First-principles data

| Formula | Symmetry | Functional | me* [mₑ] |
|---|---|---|---|
| Na4Al3Si3O12I | P-43n | DFT (r2SCAN) | 0.46 |
| UOBr3 (uranium oxytribromide) | No. 136 | r²SCAN+rVV10 | 33.00 |
| Na2ZrS3 | No. 12 | DFT (r2SCAN) | 0.83 |
| C24H37AuCl4O10 | No. 2 | r²SCAN+rVV10 | 0.95 |
| PuI2Cl | No. 71 | r²SCAN+rVV10 | 6.30 |
| CsCu3Sc2S5 | Cmcm | DFT (r2SCAN) | 1.50 |
| C25H20Cl4O8S4Si | No. 82 | r²SCAN+rVV10 | 31.00 |
| Cs3SbCl2F6 | No. 12 | DFT (r2SCAN) | 1.30 |
| CsLi3Cl4 | No. 63 | DFT (r2SCAN) | 0.53 |
| C19H12ClF3O3 | No. 2 | r²SCAN+rVV10 | 16.00 |
| Ba2Pb(OH)6 | R-3 | r²SCAN+rVV10 | 2.00 |
| CsS2AtO8 | C2/m | DFT (r2SCAN) | 0.95 |
| Ag2InF5 | No. 62 | DFT (r2SCAN) | 0.42 |
| Sr3Co2O4Cl2 | No. 139 | r²SCAN+U | 2.10 |
| C12H7N3OS | No. 9 | r²SCAN+rVV10 | 4.20 |
| C24H23BrO3 | No. 1 | r²SCAN+rVV10 | 10.00 |